aluminium phosphate [P2$_{1}$] (under biaxial strain of -1.5% in the (010) plane) was studied in DFT (PBE), where its a-axis length equals 5.010 angstrom, its unit cell dimension b equals 8.498 angstrom, its c-axis length equals 5.085 angstrom, its density ρ equals 2.149 g/cm^3, its mean distance to the closest neighbouring atom equals 1.573 angstrom and its smallest first-neighbour distance of aluminum equals 1.743 angstrom. Measurements on unstrained AlPO4 (berlinite (α-quartz type), P3121) find a density of 2.618 g/cm³ (298 K, X-ray diffraction).
KLiO$_{8}$I$_{2}$ [R$\bar{3}$m] (7.5 GPa) was studied in DFT (PBEsol), where its average electron effective mass equals 0.37 m_e.
InAlO3 [C2/m] was studied in DFT (PBEsol) (remark: doubtful), where its hole conductivity effective mass (directional harmonic mean) equals 4.629 m_e.
Cu$_{2}$InAlO$_{4}$ [P2/m] (under biaxial strain of -0.8% in the (001) plane) was studied in PBEsol+U, where its average electron effective mass equals 0.46 m_e.
Pb2ZrSnO6 [P4/mmm] was studied in DFT (PBEsol), where its calculated E$_{g}$ (direct) equals 2.316 eV.
Within DFT (PBE), trititanium aluminide [P6$_{3}$/mmc] (under biaxial strain of -2.25% in the (0001) plane) is found to have a lowest q = 0 optical phonon frequency ν$_{opt}$ (minus sign if imaginary) of 139.8 cm⁻¹.
Within DFT (r2SCAN), Li$_{2}$AuGa [F$\bar{4}$3m] (10 GPa) is found to have a calculated electronic band gap of 0.00 eV.
Ca2AgSn [Amm2] was studied in DFT (PBE), where its V/N equals 28.1 Å³/atom.
Within MACE-MPA-0 (machine-learned potential), Al$_{4}$P$_{3}$As [Cm] (-3.6% axial strain along [010] at fixed cross-section) is found to have a ΔE vs. the undeformed cell of 14.50 meV/atom and a stress along the uniaxial loading direction (positive for tension) of -6.179 GPa.
Within optB88-vdW, SrSiN$_{2}$ [P4/nmm] (remark: without LO-TO splitting) is found to have a maximum zone-center phonon frequency (no LO-TO splitting) of 904 cm⁻¹.
FeBS$_{3}$ [R$\bar{3}$c] was studied in DFT (PBE), where its V/N equals 13.9 Å³/atom.
Within DFT (PBEsol), Lu$_{2}$GaAlO$_{6}$ [Cm] is found to have a ΔH$_{f}$ of -2.93 eV/atom.
InGa$_{3}$Se$_{2}$S$_{2}$ [P3m1] (+3% biaxial (0001) strain at constant perpendicular cell length) was studied in PBE+D3(BJ), where its average electron effective mass equals 0.11 m_e.
La$_{2}$ZrN$_{2}$S$_{2}$ [P$\bar{6}$m2] was studied in DFT-LDA, where its calculated electronic band gap equals 0.17 eV.
CrTaO4 [Cmmm] (-3% biaxial strain in the (001) plane) was studied in DFT (PBEsol), where its highest spin moment of any atom equals 2.646 Bohr magnetons.
Within DFT (PBEsol), TaRuN [P4/nmm] is found to have a basal-plane ρλ of 6.586 10⁻¹⁶ Ω m², a c-axis resistivity–mean free path product of 23.75 10⁻¹⁶ Ω m², a ν$_{VRH}$ of 0.280, a longitudinal wave velocity of the polycrystalline aggregate of 6.246 km s⁻¹, a transverse wave speed c$_{T}$ in a polycrystalline solid of 3.454 km s⁻¹ and a Debye temperature from elastic wave velocities of 503.4 K.